First-principles data

Crystal; Space group; Functional; Remark; Maximum zone-center phonon frequency (no LO-TO splitting) [cm⁻¹]
InAsS; P21/m; r2SCAN meta-GGA; without LO-TO splitting; 293